| formula | symmetry | system | method | remark | result |
|---|---|---|---|---|---|
| W2GeSi3(010) | Amm2 | 4.6 Å thick | DFT-PBE | doubtful | density of states N(E) averaged over approximately EF ± 0.2 eV 0.754 states/eV per atom |
| NbWS2Se2 | Cm | 2D sheet, N = 3 layers | r2SCAN+D3(BJ) | - | density of states N(E) averaged over approximately EF ± 0.2 eV 0.462 states/eV per atom |
| Co2Pd | Immm | (100) surface, 6.5 Å film | PW91 | - | density of states N(E) averaged over approximately EF ± 0.2 eV 1.028 states/eV per atom; DOS spin polarization near EF -69.92 %; largest single-site spin moment (m_max) 1.999 μB |
| rock-salt zirconium nitride(001) | - | 13.8 Å thick | rVV10 | - | density of states N(E) averaged over approximately EF ± 0.2 eV 0.312 states/eV per atom |
| Ag3Ge | P-6m2 | - | DFT (LDA) | - | density of states N(E) averaged over approximately EF ± 0.2 eV 0.278 states/eV per atom |
| LiHg3(0001) | P6_3/mmc | 4.7 Å thick | WC | - | density of states N(E) averaged over approximately EF ± 0.2 eV 0.410 states/eV per atom |
| FeB-type titanium monosilicide(001) | - | 5.0 Å thick | rev-vdW-DF2 | - | density of states N(E) averaged over approximately EF ± 0.2 eV 1.223 states/eV per atom |
| GeSiCSn | R3m | - | DFT-PBE | - | density of states N(E) averaged over approximately EF ± 0.2 eV 0.036 states/eV per atom |
| PbSi2Ge3 | I-4m2 | (100) surface, 8.2 Å film | DFT (LDA) | - | density of states N(E) averaged over approximately EF ± 0.2 eV 0.372 states/eV per atom |
| PdNiGeSi | Pmn21 | (100) surface, 8.4 Å film | DFT-r2SCAN | - | density of states N(E) averaged over approximately EF ± 0.2 eV 0.414 states/eV per atom |
| TaPtSi2(100) | Pmn2_1 | 3.5 Å thick | revPBE | - | density of states N(E) averaged over approximately EF ± 0.2 eV 0.835 states/eV per atom |
| Si2CGe | R3m | - | DFT-PBE | - | density of states N(E) averaged over approximately EF ± 0.2 eV 0.239 states/eV per atom; average Fermi velocity 8.175 10⁵ m/s |
| Au3CuSn4(100) | C2/m | 11.0 Å thick | DFT-PBE | - | density of states N(E) averaged over approximately EF ± 0.2 eV 0.519 states/eV per atom |
| HfTiGeSi3 | C2 | (100) surface, 8.6 Å film | DFT-PBEsol | - | density of states N(E) averaged over approximately EF ± 0.2 eV 0.491 states/eV per atom |
| HfIrSi2(110) | Pmn2_1 | 9.9 Å thick | DFT-PBE | - | density of states N(E) averaged over approximately EF ± 0.2 eV 0.437 states/eV per atom |
| ruthenium (Ru) | Fm-3m | (111)-oriented surface, 10.9 Å thick | optB88-vdW | - | density of states N(E) averaged over approximately EF ± 0.2 eV 1.251 states/eV per atom |
| AuPdZn2 | Fm-3m | - | DFT-r2SCAN | - | density of states N(E) averaged over approximately EF ± 0.2 eV 0.292 states/eV per atom; average Fermi velocity 12.11 10⁵ m/s |
| AgSiF6 | P-1 | - | PBE+D3 | - | density of states N(E) averaged over approximately EF ± 0.2 eV 0.686 states/eV per atom |
| NiAg2Al3(110) | P4/mmm | 4.2 Å thick | DFT-PBE | doubtful | density of states N(E) averaged over approximately EF ± 0.2 eV 0.314 states/eV per atom |
| CoNiCu2(110) | Pmmm | 8.1 Å thick | DFT (LDA) | - | density of states N(E) averaged over approximately EF ± 0.2 eV 1.204 states/eV per atom; DOS spin polarization near EF -61.88 %; largest single-site spin moment (m_max) 1.643 μB |
| Al2MnCu(110) | P4/mmm | 7.9 Å thick | DFT-r2SCAN | - | density of states N(E) averaged over approximately EF ± 0.2 eV 0.406 states/eV per atom; DOS spin polarization near EF -29.65 %; largest single-site spin moment (m_max) 3.429 μB |
| titanium nitride (TiN) | - | (001)-oriented surface, 6.3 Å thick | DFT-r2SCAN | - | density of states N(E) averaged over approximately EF ± 0.2 eV 0.379 states/eV per atom |
| cubic titanium carbide | - | - | vdW-DF | - | density of states N(E) averaged over approximately EF ± 0.2 eV 0.146 states/eV per atom |
| CoAgAl2(110) | P4/mmm | 8.1 Å thick | DFT-PBE | - | density of states N(E) averaged over approximately EF ± 0.2 eV 0.488 states/eV per atom; largest single-site spin moment (m_max) 0.001 μB |